Simulation summary

[HSE06] Cd3Hg3S4Te2 in P3m1: calculated occupied-unoccupied gap = 0.024 eV
[rev-vdW-DF2] ordered Mg0.25Hg0.75Te in Pmn21: calculated occupied-unoccupied gap = 0.000 eV
[r2SCAN+D3(BJ)] Ga2NP in Cm, neutral gallium-on-phosphorus antisite defect (GaP) (site 2 of 2), 32-atom supercell: calculated occupied-unoccupied gap = 0.000 eV
[r2SCAN] Cd2HgSeTe2 in P3m1, neutral mercury-on-cadmium antisite defect (HgCd) (next to 3 Se and 1 Te), 36-atom supercell: calculated occupied-unoccupied gap = 0.056 eV
[MS-PBEl] SnGe3S2Te2 in Pm, lead-on-germanium substitution (PbGe) (next to 1 S), substituted fraction x = 1/12: calculated occupied-unoccupied gap = 0.136 eV
[HSE06] CrAuSe4 in P2/m, niobium-on-chromium substitution (NbCr), substituted fraction x = 1/4 (remark: doubtful: the moment doesn't fit the electron count, so bands are partly filled on this k-mesh): calculated occupied-unoccupied gap = 0.000 eV, total magnetic moment per cell = 2.5 Bohr magnetons, maximum local spin moment = 3.127 Bohr magnetons
[M06-SX] CaTi2O4-type magnesium aluminate, molybdenum-on-magnesium substitution (MoMg), substituted fraction x = 1/6: calculated occupied-unoccupied gap = 3.298 eV, total magnetic moment per cell = 4 Bohr magnetons, maximum local spin moment = 3.267 Bohr magnetons
[revPBE0] Pb4CdSTe4 in C2/m, neutral tellurium vacancy (VTe) (next to 3 Cd and 3 Pb), 30-atom supercell: calculated occupied-unoccupied gap = 0.827 eV
[PBEsol] SrCaAgBi in F-43m, neutral Bi-on-Sr antisite, 32-atom cell (remark: doubtful: the moment doesn't fit the electron count, so bands are partly filled on this k-mesh): calculated occupied-unoccupied gap = 0.000 eV
[HSE06] Hf2TiInN in P4/mmm, neutral titanium vacancy (VTi), 30-atom supercell: calculated occupied-unoccupied gap = 0.000 eV
[r2SCAN+rVV10] Y8S7 in I4/mmm, scandium-on-yttrium substitution (ScY) (6-fold site), substituted fraction x = 1/16: calculated occupied-unoccupied gap = 0.000 eV
[r2SCAN] SrCuCrS3 in P21/m, fluorine-on-sulfur substitution (FS) (next to 3 Cr), 16.7% F doping: calculated occupied-unoccupied gap = 0.000 eV
[r2SCAN+rVV10] ZrRu2Sn in P4/mmm, neutral zirconium-on-ruthenium antisite defect (ZrRu), 32-atom supercell (remark: doubtful: the moment doesn't fit the electron count, so bands are partly filled on this k-mesh): calculated occupied-unoccupied gap = 0.000 eV
[PBEsol] SrTi2Nb2O6 in Cmmm, sulfur-on-oxygen substitution (SO) (3-fold site), substituted fraction x = 1/18: calculated occupied-unoccupied gap = 0.000 eV
[TM] ordered InAs0.5Sb0.5 in Pmc21, neutral indium-on-antimony antisite defect (InSb), 32-atom supercell: calculated occupied-unoccupied gap = 0.000 eV
[optB88-vdW] Ag3AsS4 in Pmn21: calculated occupied-unoccupied gap = 0.548 eV